{"formula": "InGaZnO4 (amorphous, low density, 5.24 g/cm³)", "case": "O atom (bonded to 3 In and 1 Ga at 1.85 to 2.64 Å), defect-free, melt-quenched sample 4", "xc": "HSE06 on r2SCAN geometries", "remark": "such values missed their lab check; a learned potential made the glass; the sign means little, as η is near 1", "C_Q(¹⁷O) [MHz]": 3.12}